Simulation summary

ordered Sn$_{0.5}$Ge$_{0.5}$Te (R3m, no. 160) | r2SCAN+rVV10 for the defects, against the other code's G0W0 band edges | p-type pinning energy E$_{pin}$(p) − E$_{VBM}$(G₀W₀) -0.16 eV | depth of the n-type pinning level below the G₀W₀ quasiparticle CBM 0.26 eV
LaSbSiO$_{6}$ (P-6c2, no. 188) | r2SCAN for the defects, against the other code's G0W0 band edges | p-type pinning energy E$_{pin}$(p) − E$_{VBM}$(G₀W₀) 3.51 eV | depth of the n-type pinning level below the G₀W₀ quasiparticle CBM 2.08 eV